compound & space group & case & theory & remark & result \\
\hline
β-strontium imide & - & oxygen on the nitrogen site ($\mathrm{O_{N}}$) & r2SCAN with HSE06 band edges & - & transition level above valence band (+1/-1) 2.06 eV; transition level below conduction band (+1/-1) 1.12 eV \\
CdInPS & R3m, #160 & phosphorus-on-sulfur antisite ($\mathrm{P_{S}}$) & r2SCAN+rVV10 with HSE06 band edges & - & transition level above valence band (0/-1) 0.12 eV; transition level below conduction band (0/-1) 1.46 eV \\
monoclinic hafnium oxide & - & interstitial titanium atom ($\mathrm{Ti_{i}}$) & HSE06 & - & transition level above valence band (+4/+3) 2.08 eV; transition level below conduction band (+4/+3) 3.63 eV; transition level above valence band (+3/+2) 3.16 eV; transition level below conduction band (+3/+2) 2.56 eV; transition level above valence band (+2/+1) 4.06 eV; transition level below conduction band (+2/+1) 1.66 eV \\
La4Bi2O9 & P1 & Pb on Bi's site, site 1a at 0.62 0.08 0.32 & HSE06 & further charges may be stable & transition level above valence band (0/-1) 0.79 eV; transition level below conduction band (0/-1) 2.82 eV \\
CaAgSb (calcium silver antimonide) & Pnma, #62 & carbon on the antimony site ($\mathrm{C_{Sb}}$) & HSE06 & - & transition level above valence band (0/-1) 0.00 eV; transition level below conduction band (0/-1) 0.42 eV \\
trilithium heptaphosphide & P2$_1$2$_1$2$_1$, #19 & interstitial hydrogen atom ($\mathrm{H_{i}}$) & r2SCAN with HSE06 band edges & further charges may be stable & transition level above valence band (+1/-1) 1.36 eV; transition level below conduction band (+1/-1) 1.18 eV \\
wurtzite beryllium oxide & - & lithium–vacancy complex ($\mathrm{Li_{Be}}$–$\mathrm{V_{Be}}$) & r²SCAN & Li_Be–v_Be can rearrange into a lower defect & transition level above valence band (0/-1) 0.95 eV; transition level above valence band (-1/-2) 1.72 eV; transition level above valence band (-2/-3) 2.65 eV \\
MgCd$_3$Te$_4$ (magnesium cadmium telluride) & Amm2, #38 & interstitial hydrogen atom ($\mathrm{H_{i}}$) & DD-RSH-CAM & - & transition level above valence band (+1/-1) 1.32 eV; transition level below conduction band (+1/-1) 1.07 eV \\
Rh2O3(II)-type gallium oxide & - & sulfur on the oxygen site ($\mathrm{S_{O}}$), 8d site (0.15, 0.39, 0.4) & r2SCAN with HSE06 band edges & further charges may be stable & transition level above valence band (+4/+2) 1.47 eV; transition level below conduction band (+4/+2) 2.82 eV; transition level above valence band (+2/0) 1.82 eV; transition level below conduction band (+2/0) 2.48 eV \\
N$_{12}$OP$_6$Zn$_4$ & I$\bar{4}$3m, #217 & fluorine on the oxygen site ($\mathrm{F_{O}}$) & r2SCAN with HSE06 band edges & further charges may be stable & transition level above valence band (+1/-1) 3.14 eV; transition level below conduction band (+1/-1) 1.50 eV \\
WO3 & P21/c & S on O's site, site 4e at 0.25 0.18 0.49 & HSE06 & further charges may be stable & transition level above valence band (+4/0) 2.23 eV; transition level below conduction band (+4/0) 0.85 eV \\
magnesium oxide & Fm$\bar{3}$m, #225 & gallium–nitrogen complex ($\mathrm{Ga_{Mg}}$–$\mathrm{N_{O}}$) & PBE0 & Ga_Mg–N_O(+4) may not be converged & transition level above valence band (+4/+2) 0.47 eV \\